Computed values

Cu2ZnPd (space group Fm-3m) by r2SCAN meta-GGA (remark: doubtful: the cell and its end members may not have kept one structure) → mixing energy relative to CuZn and CuPd in the Pm$\bar{3}$m structure -59.47 meV/atom